Computed values

Formula	Symmetry	System	Method	Remark	Result
gas-phase reaction TeH(vinyl) → Te + C2H4	-	-	r2SCAN-D4//PBE0-D3(BJ)	not checked against measurements; spin-orbit coupling is treated only roughly	reaction enthalpy change, ΔH$_{rxn}$ (298 K) 75.9 kJ/mol
titanium(III) nitride (TiN)	Fm-3m, no. 225	close-packed A-type ledge, whose riser is a square microfacet, on the (111) face (nitrogen termination), 1 ML step without reconstruction, from vicinal (335) (w$_{terrace}$ = 9.5 Å), 2nd most stable step-edge termination at mid-range μ in PBEsol, CN_min = 3 (Ti), ΔN_N = −1.3 per period referenced to bulk and terraces, site average over 3-coordinate N, neighbour cutoff 2.53 Å	PBEsol	-	outward relaxation perpendicular to the vicinal surface relative to the bulk-terminated position -0.17 Å; mean signed deviation of bond lengths from their bulk values -9.4 %
a 4-atom Ru cluster on α-cristobalite SiO2(101) with 4.9 single silanols per nm²	-	-	r2SCAN+rVV10	this method missed its lab check; reactions weren't searched for, so a lower one may exist	energy of a surface-bond-breaking form relative to the ground-state intact form -0.86 eV
Co_2 cluster on the clean m-HfO$_{2}$(-111) surface	-	lowest-energy isomer identified, without surface reaction	HSE06+D3(BJ)//r2SCAN+rVV10	the same calculation in r2SCAN+rVV10 missed its lab check; rests on an intact structure that is metastable against reacting with the surface	E$_{b}$/n relative to isolated adatoms (positive = attractive) 0.59 eV; detachment energy of one atom to an isolated adatom 1.18 eV